- 2H-WSe2 in P63/mmc, interstitial H: r2SCAN+rVV10 with HSE06 band edges (remark: not checked against measurements) highest stable charge 1 e
- Ru in P63/mmc, cleavage through a sheet of interstitial N in the (0001) plane, 3.95 N per nm² or 1 per 4 primitive cells of the plane, neutral cell, cut between atomic planes 2.13 Å apart: PBEsol on rescaled r2SCAN geometries (remark: not checked against measurements) change in the relaxed work of separation per N atom (its segregation energy from the crystal to the new surface, negative if it embrittles) -2.92 eV, relative change in the relaxed work of separation (from the pure crystal's) -30.4 %, relaxed work of separation (both faces together) 4.26 J/m²
- gaseous Li(dmae), name: (2-dimethylaminoethoxo)lithium: binary-encounter-Bethe (BEB) theory on Hartree-Fock orbitals with an ωB97M-V threshold (remark: not checked against measurements) electron-impact ionization rate coefficient (Maxwellian electrons, kT = 2 eV) 6.4e-16 m³/s, electron-impact ionization rate coefficient (Maxwellian electrons, kT = 3 eV) 4e-15 m³/s, electron-impact ionization rate coefficient (Maxwellian electrons, kT = 5 eV) 2.2e-14 m³/s, electron-impact ionization rate coefficient (Maxwellian electrons, kT = 10 eV) 1.1e-13 m³/s
- HfO2 in Pca21, interstitial W, in the lowest form on its migration path: DFT-PBEsol (remark: not checked against measurements) relaxation volume (charge +2, Fermi level at the valence band top) 16.0 Å³, relaxation volume (charge +2, Fermi level at the conduction band bottom) 19.6 Å³
- HCl* → Cl* + H* on Cl-precovered Mo(110) (8.9 Cl atoms/nm²), periodic surface cell of 1.12 square nanometres: optB88-vdW//rev-vdW-DF2 (remark: the same calculation in rev-vdW-DF2 missed its lab check on clean surfaces' barriers; the layer rearranges into a higher form than its reference, and a lower one may exist; the barrier may be too high, as the path starts above the reactants' lowest state) reverse activation barrier from the separately adsorbed products 1.33 eV
- GaInZnO4 in R3m, rhombohedral, lanthanum substitutional on zinc (La(Zn)): DFT (r2SCAN) distance from the La atom to its nearest neighbour, O (charge +1) 2.19 Å, displacement of the La atom from the lattice site (charge +1) 0.14 Å
- HfF4(100) + 1 HfF4 unit, ligand transfer F* + Hhfac → hfac* + HF, which hands hfac to the added Hf atom (originally bonded to 6 F), in-plane supercell area: 1.52 nm2: rev-vdW-DF2//r2SCAN+rVV10 (remark: r2SCAN+rVV10 missed its lab check on barriers; a lower path may exist; the product has a lower form) overall barrier (largest rise from any state to a later one, desorption included) 1.03 eV
- conversion of [MoO(O2)2(H2O)2] to [MoO(H2O2)(O2)2(H2O)] in water with uptake of H2O2 and release of H2O, ligand, in any protonation state: peroxide: LC-ωPBE-D3(BJ)/SMD//B3LYP-D4 with no outer waters (remark: not checked against measurements, and ωB97M-V/SMD's mean absolute error on binding constants is 8.1 log units) log10 of the equilibrium constant at 25 °C -3.0
- a-SiO2 slab with 4.1 surface OH per nm², reaction [C5H9O2]* + Ru(EtCp)2 → EtCp* + [C5H9O2]Ru(EtCp) (Ru(EtCp)2 = bis(ethylcyclopentadienyl)ruthenium) at a full inhibitor layer of pivalic acid (bound by tBuCOOH + OH* → C5H9O2* + H2O; 2.8 per nm²), 1.45 nm² periodic slab, gas held at 10 Pa: transition-state theory on optB88-vdW//r2SCAN+rVV10 (remark: not checked against measurements; from a constrained structure, not a true saddle; one patch of a glass that a learned potential made; the slab has a lower form; with estimated vibrations) log10 of the rate constant of the reaction from the adsorbed state in s⁻¹ (250 °C) -32.3
- regular Si-Si bond with added H near the interface of Si4O5N2 on Si(001), 1.0 Å deep in Si, measured from interface 1: HISS (remark: one site in one model; the passivant doesn't stay bonded at the defect; not checked against measurements) binding energy (positive if bound) relative to a free H atom (Fermi level at the VBM of Si) 2.68 eV, binding energy (positive if bound) relative to a free H atom (Fermi level at mid-gap of Si) 1.98 eV
- gas-phase reaction GeCl3(SH) → GeCl3 + SH: PBE0-D3(BJ) (remark: not checked against measurements) bond dissociation enthalpy at 298 K 299.3 kJ/mol, reaction entropy at 298 K and 1 bar 148 J/(mol K)
- gas-phase reaction [PbMe2]2 → 2 PbMe2: r2SCAN-D4//PBE0-D3(BJ) (remark: not checked against measurements) dissociation enthalpy at 298 K 67.1 kJ/mol
- hexagonal La2O3, antimony substitutional on lanthanum (Sb(La)), charge 0, atom: O with 1 Sb at 2.05 Å and 3 La at 2.43 Å, 2.1 Å from the defect: r2SCAN ΔSCF (remark: such values missed their lab check) core-level O 1s binding-energy shift (relative to the same site in the perfect crystal) 0.60 eV, core-level O 1s binding-energy shift (relative to the mean over O's sites in the perfect crystal) 0.73 eV, initial-state part of the O 1s shift (relative to the same site in the perfect crystal) 0.49 eV, final-state (screening) part of the O 1s shift (relative to the same site in the perfect crystal) 0.11 eV
- CCCCC_ad → CCCC_ad + Cad step on the Si-terminated IrSi(011) slab (bulk cell with b < a < c): RPBE//rev-vdW-DF2 activation barrier from the adsorbed reactant 1.30 eV
- the reaction chain-C6* → CCCC* + C2* on Ir(211), chain-C6: a chain of bare carbon atoms: rev-vdW-DF2 (remark: this method missed its lab check) activation barrier from the adsorbed reactant 1.25 eV
- orthorhombic Pca2₁ ZrO2, (111) film, -3% biaxial strain, homogeneous switching with exchange of the polar and spacer layers: DFT (r2SCAN) (remark: not checked against measurements) switching barrier 18.2 meV per formula unit, spontaneous polarization (half the charge switched along c) 57.9 μC/cm²
- breaking of the Hf-O bond in a cluster model of HfO2, Hf(OH)3-OHf(OH)3, on reaction with OH⁻ in the aqueous phase, 1 further explicit water, etchant at 1 mol/L, hydrolysis: ωB97M-V/SMD//B3LYP-D4 (remark: this method missed its lab check; includes the metal's uptake of water; the metal may hold too few waters; with so few waters the separated reactants lie too high, so the etchant seems too reactive; forms with a further bridge, which can be much lower, were left out) electronic energy of the reactant complex relative to the separated reactants -175.2 kJ/mol, electronic energy of the transition state relative to the separated reactants (Hf-O breaks) -117.1 kJ/mol, electronic energy of the product complex relative to the separated reactants -117.8 kJ/mol
- gas-phase electron–AsOI collision process yielding the AsI⁺ fragment ion, a neutral O atom and 2 free electrons: ωB97M-V//ωB97X-D3(BJ) (remark: not checked against measurements) thermochemical threshold energy at 0 K 13.33 eV
- Lu-doped layered hexagonal AlN (16.7% of cation sites, layers held flat), wz (0001) in-plane lattice, ε∥ = -2%, 1 SQS, Al40Lu8N48: r2SCAN+rVV10 (remark: not checked against measurements) energy relative to the wurtzite film 536.3 meV per formula unit
- 3-layer stack of BN in Ab Ca Ac stacking, site order: bottom to top, uppercase = anion: r2SCAN+rVV10 (remark: not checked against measurements) mean electrostatic potential at layer 2's atoms minus layer 1's (from the bottom) -92.5 mV, electron transfer upward from layer 1 to layer 2 2.95 ×10¹² cm⁻², mean electrostatic potential at layer 3's atoms minus layer 2's (from the bottom) -24.7 mV, electron transfer upward from layer 2 to layer 3 0.14 ×10¹² cm⁻²
- YVB4 in Pbam, r2SCAN structure, axes c < a < b: hybrid DFT (HSE06) ballistic conductance per area (across the (111) plane) 0.179 ×10¹⁵ S/m²
- amorphous mixed oxide of indium, gallium and zinc in the atomic proportions 2:2:1, O atom (bonded to 2 In and 2 Zn; 3.12 Å from the defect) at interstitial H (charge -1; as H on metal; nearest metals In at 1.8 Å, Ga at 1.9 Å, Zn at 3.3 Å, In at 3.4 Å and In at 3.4 Å): HSE06 on r2SCAN geometries (remark: such values missed their lab check; a learned potential made the glass; usually not the lowest form at this charge; includes a lasting rearrangement of the glass) quadrupole coupling C_Q of ¹⁷O 2.37 MHz
- MoO2Br2* on the Si-terminated hexagonal MoSi2(10-11) surface: detailed balance with unit sticking on r2SCAN+rVV10//rev-vdW-DF2 (remark: the same calculation in rev-vdW-DF2 missed its lab check on binding energies) log10 of the desorption rate constant in s⁻¹ (200 °C) -22.2, log10 of the desorption rate constant in s⁻¹ (300 °C) -15.1, log10 of the desorption rate constant in s⁻¹ (400 °C) -10.2
- the gas-phase reaction Al(CH3CH(CH2)CH3)I2 → AlHI2 + CH3C(CH2)CH3: PBE0-D3(BJ) (remark: the same calculation in ωB97M-V missed its lab check) reaction enthalpy at 298 K 125.8 kJ/mol, reaction entropy at 298 K and 1 bar 160 J/(mol K)
- amorphous mixed oxide of indium, gallium and zinc in the atomic proportions 5:1:6, O atom (bonded to 3 In; to 2 In and 2 Zn without the defect; 3.49 Å from the defect) at interstitial H (charge -1; as a hydroxyl; nearest metals Zn at 2.3 Å, Zn at 2.3 Å, Zn at 2.5 Å, In at 2.6 Å and Ga at 2.7 Å): HSE06 on r2SCAN geometries (remark: such values missed their lab check; a learned potential made the glass; it may ionize in a larger cell; metals trap two of the electrons, and in HSE06 such forms are almost never as stable as charge +1; includes a lasting rearrangement of the glass) quadrupole coupling C_Q of ¹⁷O 4.21 MHz
- clean Si(001)-2×1 with rebonded SB steps, reaction Si2H6(g) → Si2H5* + H* (dissociative adsorption) at the two atoms of the upper terrace's last dimer (bare Si and bare Si), 4.73 nm² cell: rev-vdW-DF2//r2SCAN+rVV10 (remark: not checked against measurements; the steps were kept buckled, though a level form with spins is lower in some methods) adsorption energy before reaction (negative if bound) -0.60 eV, reaction energy (from the separated reactants to the product) -2.15 eV
- gas-phase dissociative electron attachment e⁻ + GaH3(OMe2) → GaH2(OMe2) + H⁻: B2GP-PLYP-D3(BJ)//ωB97X-D3(BJ) (remark: not checked against measurements) thermochemical threshold energy at 0 K 2.96 eV
- gas-phase reaction Be(OEt)2 → Be(OH)(OEt) + C2H4: transition-state theory on CCSD(T)//PBE0-D3(BJ) (remark: not checked against measurements) log10 of the high-pressure rate constant in s⁻¹ (200 °C) -16.9, log10 of the high-pressure rate constant in s⁻¹ (300 °C) -11.5, log10 of the high-pressure rate constant in s⁻¹ (400 °C) -7.7
- H-containing amorphous SiOCN (11 at.% H, simulated as Si40O40N18C10H14), one CO2 molecule, at rest in the lowest-energy site of one cell, centered 3.1 Å from the nearest atom of the pristine glass, shortest contact O–H 2.70 Å: r2SCAN+rVV10 (remark: the glass is a bond-switching model; for the intact gas, which may also react with the glass) Bader charge of the molecule -0.02 e, longest bond length in the molecule 1.170 Å, largest displacement of an atom of the glass 0.05 Å, strain energy of the glass 0.01 eV
- the aqueous conversion of [Fe(C6H4O2)(H2O)4] (octahedral, quintet, ligand bound by 2 phenolic O) to [Fe(C6H4O2)(H2O)3] (trigonal bipyramidal, quintet, ligand bound by 2 phenolic O), balanced by liquid water; ligand, in any protonation state: catecholate: r2SCAN-D4/SMD//B3LYP-D4 with no outer waters (remark: not checked against measurements) standard Gibbs energy change at 25 °C 6.0 kJ/mol
- the reaction cyclo[CH(SiH)CHCHCHCH]* → (Cp)* + SiH* on Si-terminated MnP-type RhSi(011) (axes b < a < c): RPBE//rev-vdW-DF2 (remark: not checked against measurements) reaction energy (each species adsorbed separately) 0.19 eV
- (130)-oriented ScSi surface in Cmcm, orthorhombic, outer planes as cut: Si/Si/Sc/Sc at depths of 0.0/1.3/1.7/2.1 Å, axes: 4.0 × 9.9 × 3.7 Å: rev-vdW-DF2 (remark: not checked against measurements) surface energy (at mid-range chemical potentials) 2.53 J/m2, surface energy (Si-poor limit) 2.84 J/m2, surface energy (Si-rich limit) 2.21 J/m2